Calculated properties

Formula, Space group, Case, Method, Remark, Result, observed
LaPt₃B, "P4mm, No. 99", "Au(Pt) center (9-fold site), dopant: Au, 5.56%", r2SCAN meta-GGA, -, density of states within about 0.4 eV of the Fermi energy 0.274 states/eV per atom, -
Cs2Te3, Immm, "Sb substituting for Te (4-fold site), 1 in 21", r2SCAN meta-GGA, -, total spin magnetic moment of the cell 1 Bohr magnetons; largest local spin magnetic moment μ_spin 0.372 Bohr magnetons, -
NaBeP (11-20), "P6₃/mmc, No. 194", film 7.3 angstroms in thickness, DFT (PBEsol), -, ionization potential (IP) 4.69 eV, -
Ru₂PtNi, "R3m, No. 160", -, SOGGA, doubtful: it includes the strain energy of another functional's geometry, E_form 0.06 eV/atom, -
ZnSnWO6, P-31c, -, DFT (PBEsol), -, average volume per atom 11.2 Å3/atom, -
MgTaRh2, I4/mmm, "(100) surface, 4.2 Å film", r2SCAN meta-GGA, -, mean nearest-neighbour distance 2.613 Å; film thickness (nucleus to nucleus) 3.049 Å; minimum distance between any two atoms 2.521 Å, -
Cs₂MoOCl₅ (1 0 0), "I4mm, No. 107", film 3.6 angstroms in thickness, HSE06 hybrid DFT, -, ionization potential (IP) 6.60 eV, -
PtTe, "R-3m, No. 166", "Cl(Te) center, sublattice concentration 1/14", r²SCAN+D3(BJ), -, "cell parameter a 3.945 Å; cell parameter along the c axis 20.14 Å; doped-site bond distance d_avg, averaged over the 3 nearest neighbours 2.573 Å; per-atom volume change ΔV/V_0 -0.794 %", -
KH₄F₅, "I4₁/a, No. 88", "Se(F) center (3-fold site), sublattice concentration 1/20", HSE06 hybrid DFT, -, substitution energy E_sub 5.12 eV, -
TaTiCoRu₅, "Pm, No. 6", -, r²SCAN+rVV10, doubtful: it includes the strain energy of another functional's geometry, mixing enthalpy with respect to Pmm2 TaTiCo₆ and Pmm2 TaTiRu₆ 38.14 meV atom⁻¹, -
C₃NH₅Br, "P-1, No. 2", "2D sheet, 1 monolayer", r²SCAN+rVV10, doubtful, direction-averaged hole mass m_h (harmonic mean) 3.727 m0, -
SrLa3Ti4O12, Pmm2, "Cl substituting for O (site 2 of 6), 1 in 24", DFT (PBEsol), -, substitution energy E_sub 4.92 eV, -
CrCo₄ (0 0 1), "I4/m, No. 87", film 3.4 angstroms in thickness, DFT (PBEsol), "doubtful: the cells may be in different spin or electronic states, so their differences needn't come from the stated change", total magnetic moment per atom 2.14 Bohr magnetons per atom, -
BaRh₄SO₇, "Cm, No. 8", middle pair, OFR2, doubtful: it includes the strain energy of another functional's geometry, energy of the pair relative to the two isolated defects 0.276 eV, -
CsPbI₃, "Cmcm, No. 63", -, r2SCAN meta-GGA, -, B_0 15 GPa, "CsPbI3 (orthorhombic Pnma): bulk modulus = 27.7 GPa (298 K, synchrotron XRD)"
HfPd₅Al, "P4/mmm, No. 123", -, PET-MAD-S 1.6 (machine-learned potential), -, c44 71.68 GPa; isotropic Poisson ratio (VRH) 0.309, -
Pd₂AuIn₂ (1 0 0), "P4/mbm, No. 127", film 7.4 angstroms in thickness, MACE-MPA-0 (machine-learned potential), -, surface formation energy 0.96 J/m², -
GaAl5P2As4, P3m1, "neutral Ga-on-Al antisite (site 4 of 5), 48-atom cell", r²SCANh, -, theoretical largest spacing between adjacent energy levels near the Fermi level 2.148 eV; theoretical HOMO-LUMO gap 2.148 eV, -
SrAg₂GaSn (0 1 0), "Imm2, No. 44", film 9.0 angstroms in thickness, DFT (PBEsol), -, theoretical energy gap 0.00 eV, -
In₅GaP₂Sb₄, "Pmm2, No. 25", "Sn(In) center (site 4 of 5), sublattice concentration 1/10", DFT (PBEsol), doubtful: it includes the strain energy of another functional's geometry, substitution energy E_sub 0.46 eV, -
K₂Ca₂SbBi, "P4mm, No. 99", "V(K)⁰ center (next to 1 Sb), periodic cell with 24 atoms", r2SCAN meta-GGA, -, total spin magnetic moment of the cell 1 Bohr magnetons; largest local spin magnetic moment μ_spin 0.126 Bohr magnetons, -
NaPoSe₂, "I4₁/amd, No. 141", "Se(Na)⁰ center, 32 atoms per supercell, pure elements as reference", r²SCAN+D3(BJ), doubtful, formation energy 4.06 eV, -
MgLa₂TiO₆, "C2/m, No. 12", -, r2SCAN meta-GGA, -, theoretical largest spacing between adjacent energy levels near the Fermi level 3.697 eV; theoretical HOMO-LUMO gap 3.697 eV, -
HfZrCTe, "P-3m1, No. 164", "V(C)⁰ center (next to 6 Zr), periodic cell with 32 atoms", r2SCAN meta-GGA, -, mean outward relaxation of the nearest neighbours around the defect 0.076 Å; maximum host-atom displacement 0.077 Å, -
Ag₅Au₃Sn, "Imm2, No. 44", -, PET-OMAD-S (machine-learned potential), -, transverse sound velocity v_t of the polycrystalline aggregate 1.445 km/s; θ_D from the mean sound velocity 187.8 K, -
Pb3SSeTe, P3m1, "Br substituting for Se (site 2 of 2), 1 in 6", PET-OMat-S (machine-learned potential), -, substitution energy E_sub -0.42 eV, -
Ca₂NiCuSn₄ (0 1 0), "Amm2, No. 38", film 4.4 angstroms in thickness, DFT (PBEsol), -, surface formation energy 0.76 J/m², -
Ca₂AuGa, "Amm2, No. 38", -, DFT (PBEsol), -, density of states within about 0.2 eV of the Fermi energy 0.807 states/eV per atom; mean magnitude of the group velocity on the Fermi surface 4.160 10⁵ m/s; G_Hill 16.72 GPa; Young's modulus E in the Hill approximation 44.47 GPa; isotropic Poisson ratio (VRH) 0.330; aggregate compressional wave velocity V_P 3.381 km/s, -
Hf₂ZrN, "Cmmm, No. 65", "O(N) center, sublattice concentration 1/9", r2SCAN meta-GGA, -, "cell parameter a 4.867 Å; cell length b 9.052 Å; cell parameter along the c axis 3.200 Å; doped-site bond distance d_avg, averaged over the 6 nearest neighbours 2.283 Å; per-atom volume change ΔV/V_0 -0.215 %", -
GeAs₂Te₄, "R-3m, No. 166", "C(As) center, sublattice concentration 1/8", r²SCAN+rVV10, -, theoretical HOMO-LUMO gap 0.000 eV, -
thortveitite-type In2Ge2O7, C2/m, -, r2SCAN meta-GGA, -, E_form -1.87 eV/atom, -
Cr₃C₂ (1 1 0), "Cmcm, No. 63", film 5.3 angstroms in thickness, HSE06 hybrid DFT, -, theoretical energy gap 0.00 eV, "bulk Cr3C2 (Pnma): band gap = 0 eV (metallic, no gap)"